Simulation summary

sinoite (disilicon dinitride oxide), neutral V_N center, 30 atoms per supercell | BLYP+D3(BJ) | total spin moment per cell: 1 Bohr magnetons | max. atomic spin moment m_s: 0.341 Bohr magnetons
HfZr₂CN₂ (P3m1, no. 156) | r²SCAN | unit-cell edge length a: 3.259 angstrom | c lattice constant: 7.969 angstrom
ordered HfSe₀.₂₅S₀.₇₅Te, 2D slab | PET-OMat-S (machine-learned potential) | formation energy from the elements: -1.17 eV per atom
BeGeAsP (I2₁2₁2₁, no. 24) | mBJ | calculated electronic band gap: 1.29 eV
ScGaIn₂O₆ (R3, no. 146) | PBEsol | volume: 11.7 Å^3/atom
Zn2SSe (R3m), (11-20) surface, 5.9 Å film | revPBE+D3(BJ) | electron affinity (EA): 3.52 eV
ordered Sn₀.₅Si₀.₅O₂ (Cmmm, no. 65), N_O center (4-fold site), x_N = 6.25% | r²SCAN | total spin moment per cell: 1 Bohr magnetons | max. atomic spin moment m_s: 0.665 Bohr magnetons
CsKAg₂TiTe₄ (Pma2, no. 28) | LDA (remark: doubtful) | harmonic average of the effective mass of holes over crystal directions: 0.421 m_0
YPtCd, slab cut parallel to the (110) plane, around 8 angstroms thick, outermost cadmium swapped out for magnesium | PBEsol | vacuum work function: 3.75 eV
In2SbBi, Ge substituting for Bi (site 2 of 3) in a sheet, 1 in 6 | r²SCAN (remark: doubtful) | vacuum work function: 4.88 eV
GeSi₂N₄ (Pm, no. 6), neutral V_N center (site 7 of 8), 28 atoms per supercell | PBEsol (remark: doubtful) | total spin moment per cell: 0.130 Bohr magnetons | max. atomic spin moment m_s: 0.026 Bohr magnetons
Sn3GeTeS3Se4, sheet | LDA | E_vac − E_VBM: 5.96 eV
Cs2HgF4 (I4/mmm), O substituting for F (next to 1 Hg), under -1.5% of biaxial strain in the (001) plane (on the ordered crystal's own axes), 1 in 20 | PBE | total spin moment per cell: 1 Bohr magnetons | max. atomic spin moment m_s: 0.405 Bohr magnetons
NiAgAl₂ (C2/m, no. 12), (010) surface, film 8.5 angstroms in thickness | EAM (force field) | surface energy per unit area: 1.27 J m-2
PdPtSTe (R3m, no. 160) | rev-vdW-DF2 | volume: 20.0 Å^3/atom
Li₁₁Mg (P6̄m2, no. 187), Cu_Li center (site 4 of 6), 1/44 substitution | PET-OMAD-S (machine-learned potential) | ΔE_sub: 0.44 eV